{"formula": "Pt3Sc2Si2", "sg": "Pbam, No. 55", "case": "n-type carriers", "xc": "r2SCAN with spin–orbit coupling", "remark": "The undoped crystal's own electrons and holes change the coefficient by 10 μV/K or more up to 10²¹ per cm³ at 300 K, up to 10²¹ at 600 K and up to 10²¹ at 900 K, and the second set's often at heavier doping and lower temperature too. Those values, of which some even have their sign reversed, hang on the overlap, and on giving electrons and holes the same relaxation time. HSE06 gives these bands no gap", "absolute Seebeck coefficient S(T = 300 K) at doping level N = 1e+18 cm⁻³ [μV/K]": 9, "absolute Seebeck coefficient S(T = 300 K) at doping level N = 1e+19 cm⁻³ [μV/K]": 9, "absolute Seebeck coefficient S(T = 300 K) at doping level N = 1e+20 cm⁻³ [μV/K]": 9}